DFT results

isolated Al adatom at an Sb-alloyed A-type step edge on Al(111) (Sb in alternate edge sites) by RPBE (remark: the adatom is metastable, as it's lower once it enters or rearranges the surface; the added element's arrangement is assumed) => step-foot site energy referenced to the terrace -0.408 eV